DFT results

With r2SCAN, we obtain for HfFe₄Zr [F-43m, No. 216] (in the unit cell of HfFe₄Pd) a net spin moment of 1.14 μB per atom.

With PET-MAD-S 1.6 (machine-learned potential), we obtain for Ga₇AlN₂Sb₆ [R3m, No. 160] a formation energy of 0.00 eV/atom.